{"compound": "half-Heusler PtTiGe", "method": "r²SCAN", "magnetization M [Bohr magnetons per atom]": 0.00}
{"compound": "Pt2Cr", "space_group": "I4/mmm", "method": "r²SCAN", "formation energy per atom [eV atom⁻¹]": -0.41}
{"compound": "V2Ga5", "space_group": "P4/mbm", "system": "(211) surface", "method": "RPBE", "RPBE adsorption energy of H [eV]": -0.09, "E_ads of OH (RPBE) [eV]": -0.48, "relative adsorption energy Ead(H) − Ead(OH) at the RPBE level [eV]": 0.39}
{"compound": "GeNb2MoS6", "space_group": "P63/mcm", "method": "r²SCAN+rVV10", "magnetization M [Bohr magnetons per atom]": 0.00}
{"compound": "Zn5CuRh4", "space_group": "P4/m", "method": "r²SCAN", "average volume per atom [Å³/atom]": 13.2}
{"compound": "TbKGeSeS3", "space_group": "P212121", "method": "PBEsol", "remark": "4f moments left out", "magnetization M [Bohr magnetons per atom]": 0.00}
{"compound": "Mo3K7O13", "space_group": "P1", "method": "r²SCAN+U", "mass per unit volume [g cm⁻³]": 2.95, "signed distance to the hull of all other phases (positive above) [meV/atom]": 46}
{"compound": "Sr2LiSiCl", "space_group": "P63/mmc", "method": "r²SCAN+rVV10", "magnetization M [Bohr magnetons per atom]": 0.00}
{"compound": "MoLaSbO6", "space_group": "P-1", "method": "r²SCAN", "compression modulus [GPa]": 84}
{"compound": "MoBO3", "space_group": "R-3c", "method": "r²SCAN", "magnetization M [Bohr magnetons per atom]": 0.00}
{"compound": "Ni2CuZn2Si", "space_group": "P4/mmm", "method": "r²SCAN", "mass per unit volume [g cm⁻³]": 8.09, "signed distance to the hull of all other phases (positive above) [meV/atom]": 29, "cohesive energy (E_coh) [eV atom⁻¹]": 3.77, "electronic density of states at the Fermi level N(EF) [per eV per atom]": 0.33}
{"compound": "A15 IrNb3", "method": "r²SCAN", "magnetization M [Bohr magnetons per atom]": 0.00}
{"compound": "Ba3O2(O2)", "space_group": "I4mm", "method": "r²SCAN", "formation energy per atom [eV atom⁻¹]": -2.45}
{"compound": "TiCaF5", "space_group": "C2/c", "method": "r²SCAN+U+rVV10", "modulus of rigidity [GPa]": 29, "Young's modulus [GPa]": 78}
{"compound": "TaMg2YO6", "space_group": "Pc", "method": "HSE06", "calculated smallest valence-to-conduction band separation at the same k-point [eV]": 6.00}
{"compound": "Bi4Pb3Pd3", "space_group": "I422", "system": "non-spin-polarized", "method": "r²SCAN+rVV10", "mass per unit volume [g cm⁻³]": 11.97, "cohesive energy (E_coh) [eV atom⁻¹]": 3.45, "electronic density of states at the Fermi level N(EF) [per eV per atom]": 0.424}
{"compound": "ordered Zn7In0.5Ga1.5O10", "space_group": "P2/m", "method": "r²SCAN", "mass per unit volume [g cm⁻³]": 5.89, "signed distance to the hull of all other phases (positive above) [meV/atom]": 19, "cohesive energy (E_coh) [eV atom⁻¹]": 4.06}
{"compound": "PtRhGe2", "space_group": "Pmn21", "method": "revTPSS", "mass per unit volume [g cm⁻³]": 11.93, "electronic density of states at the Fermi level N(EF) [per eV per atom]": 0.18}
{"compound": "PrCaGe3", "space_group": "Cmcm", "method": "r²SCAN", "modulus of rigidity [GPa]": 28, "Young's modulus [GPa]": 73}
{"compound": "Ba4Nd4Cd4OF", "space_group": "I-4", "method": "r²SCAN+rVV10", "mass per unit volume [g cm⁻³]": 5.85, "signed distance to the hull of all other phases (positive above) [meV/atom]": 85, "electronic density of states at the Fermi level N(EF) [per eV per atom]": 0.79}
{"compound": "WCa4O7", "space_group": "P21", "system": "(001)-oriented surface", "method": "the study of a molecule's splitting in DFT (r²SCAN, on a path from the gas that only a learned potential relaxed)", "remark": "on (001)", "r2SCAN H2(g) dissociative chemisorption barrier [eV]": 0}
{"compound": "TiZn2O4", "space_group": "R-3", "system": "H_i", "method": "r²SCAN, against HSE06's band edges", "donor CTL below the CB minimum [eV]": 1.20, "deepest defect transition level, from the nearer of the VBM and CBM [eV]": 1.20, "formation energy of H_i⁺ at the VBM relative to H2 gas [eV]": -2.17}
{"compound": "Th3GaIn2CsTe3", "space_group": "C2/m", "method": "r²SCAN+rVV10", "mass per unit volume [g cm⁻³]": 7.05, "signed distance to the hull of all other phases (positive above) [meV/atom]": 39, "cohesive energy (E_coh) [eV atom⁻¹]": 4.58, "electronic density of states at the Fermi level N(EF) [per eV per atom]": 0.24}
{"compound": "LaTh3Al8", "space_group": "Cmcm", "method": "r²SCAN", "mass per unit volume [g cm⁻³]": 6.31, "cohesive energy (E_coh) [eV atom⁻¹]": 4.67, "electronic density of states at the Fermi level N(EF) [per eV per atom]": 0.468}